Computed values

crystal	system	theory	remark	decades of uptake selectivity, TiN(100) over SiO2, at 150 °C	decades of uptake selectivity, TiN(100) over SiO2, at 250 °C
clean TiN(100) vs. a-SiO2 with 4.1 OH/nm²	initial uptake of bis(tert-butylimido)bis(dimethylamido)molybdenum after the inhibitor 3-hexyne (100 Pa; a layer with a one-molecule gap in each cell wherever it stays), P_prec = 10 Pa	transition-state theory on rev-vdW-DF2//r²SCAN+rVV10 (no better than guessing on published processes)	this method missed its lab check on sticking probabilities; first steps on ideal surfaces, not a film's selectivity; one patch of a glass that a learned potential made; the slab has a lower form; this approach missed its lab check on selectivity; uptake on SiO2 may be too high; uptake on TiN(100) is rough	0.0	0.0